{"compound": "V_Si defect in the near-interface region of SiO2-on-Si0.5Ge0.5(001) with Si0.5Ge0.5 pseudomorphically strained to Si", "system": "0.9 Å into the Si0.5Ge0.5 from interface 1, at a site bonded to 1 Ge + 2 O + 1 Si", "method": "r2SCAN", "remark": "one site in one model; shallow levels aren't counted; the defect moves or rebonds away from this site", "q(EF = E_VBM), Si0.5Ge0.5 [e]": 0.00, "stable charge q at the Si0.5Ge0.5 conduction-band edge Fermi level position [e]": -1}